Computed values

Calculations on Ge2 S1 Se2 Sn2 Te1 (space group Pm) with GW (G₀W₀@PBE) yield a calculated VBM–CBM gap of 0.7 eV.

Calculations on a 2D sheet of Ga1 In1 S1 Se1 (space group P3m1) (4 monolayers) with HSE06@PBE yield a calculated VBM–CBM gap of 1.4 eV.